We ran r²SCAN+rVV10 with PBEsol's Born charges and ε∞ on perovskite SrTiO3 with 1 Ba for Sr in 4 formula units ((001) film at +1% biaxial strain, space group Pmm2, pseudocubic axes a ≤ b, single domain at 0 K and fixed strain) (remark: this method missed its lab check; for one orientation of the dopants; the cell is polar, so this may be a frozen ferroelectric's response; omits the quantum motion that keeps real SrTiO3 non-polar) and found that its lowest principal static k-value is 52.1, its principal static dielectric constant ε$_{2}$ (ε$_{1}$ ≤ ε$_{2}$ ≤ ε$_{3}$) is 101 and its maximum static dielectric eigenvalue ε$_{max}$ is 220. When a Te dopant on an O site in low quartz (silicon(IV) oxide) (ground-state configuration in each charge state) is calculated with r²SCAN (remark: the supercell may bias an open shell's anisotropy; not checked against measurements), the gradient of formation energy against tensile biaxial strain, (001) plane, charge +1, p-type limit (E$_{F}$ at VBM) is -157 meV/%, the dE_f/dε for uniaxial stress ∥ [100] (ε > 0 in tension, q = +1, E$_{F}$ = E$_{VBM}$, min. over orientations) is -119 meV/% and the strain coefficient of the formation energy (tension positive) for uniaxial loading along [100] with free lateral relaxation, most positive over orientations, charge +1, Fermi level at E$_{V}$ is -33 meV/%. We ran PBEsol + Boltzmann transport with a constant mean free path on CsCl-type YAl (cell and coordinates from the r²SCAN meta-GGA) (remark: the same calculation in r2SCAN missed its lab check) and found that its weak-field ordinary Hall coefficient at 295 K is -4.64 ×10⁻¹⁰ m³/C. When thermal ALD of Ru on Ru(0001) using Ru(Me-amd)2(CO)$_{2}$ and N$_{2}$H$_{4}$ (doses: 10 Pa for 2 s then 100 Pa for 10 s, with 5 s purges, Me-amd: N,N'-dimethylacetamidinate) is calculated with a mean-field microkinetic model on optB88-vdW//rev-vdW-DF2 (worse than guessing on published processes) (remark: this model missed its lab check; the model has no sink for the precursor's carbon, so any that stays limits growth; no growth of Ru, with solid C favoured; that may be false, as this functional puts deposition too far uphill), the net growth per cycle of ruthenium at a deposition temperature of 100 °C is 0.00 atoms/nm². We ran rev-vdW-DF2 on Mo/MoSi$_{2}$(112) (adatom, Si-terminated tetragonal substrate, preadsorbed Si at 7.3 nm⁻²) (supercell area of 1.24 nm²) (remark: this method missed its lab check on clean surfaces; the search may have missed a lower arrangement of the layer) and found that its formation energy, Mo(s) reference is -0.03 eV and its shift in adsorption energy vs. the clean surface (positive if weaker) is -0.73 eV. We ran ωB97X-D3(BJ) on gaseous Sc(NH2)⁻ (doublet, anion of: amidoscandium) and found that its harmonic wavenumber of normal mode 1 of 6 in order of increasing frequency is 315 1/cm, its harmonic wavenumber of normal mode 2 of 6 in order of increasing frequency is 347 1/cm, its harmonic wavenumber of normal mode 3 of 6 in order of increasing frequency is 530 1/cm, its harmonic wavenumber of normal mode 4 of 6 in order of increasing frequency is 1535 1/cm, its harmonic wavenumber of normal mode 5 of 6 in order of increasing frequency is 3513 1/cm and its harmonic wavenumber of normal mode 6 of 6 in order of increasing frequency is 3601 1/cm. When the reaction OH* + H2 → H* + H2O on OH-covered Cu$_{2}$O(100) (5.6 bridging OH per nm²), a model for native Cu oxide (surface cell area 1.43 nm², p = 10 Pa) is calculated with transition-state theory on optB88-vdW//r²SCAN+rVV10 (remark: r2SCAN+rVV10 missed its lab check on barriers), the Arrhenius E$_{a}$ of the reaction from the adsorbed state at 250 °C is 1.10 eV, the log10 k$_{fwd}$ (k$_{fwd}$ in s⁻¹, adsorbed reactant) at 250 °C is -0.1, the log10 of the reverse rate constant in s⁻¹ at 250 °C is 10.3 and the log10 of the reactive uptake coefficient at 250 °C is -12.3. We ran scalar-relativistic MP2 on an isolated neutral H–Re atom pair (lowest state found, head-on (180° c.m. scattering), c.m. energies) (remark: not checked against measurements; lacks spin-orbit coupling, which matters here) and found that its turning-point distance for a collision energy of 1 eV is 1.197 angstrom, its turning-point distance for a collision energy of 3 eV is 1.114 angstrom, its turning-point distance for a collision energy of 10 eV is 0.954 angstrom, its turning-point distance for a collision energy of 30 eV is 0.761 angstrom and its turning-point distance for a collision energy of 100 eV is 0.545 angstrom.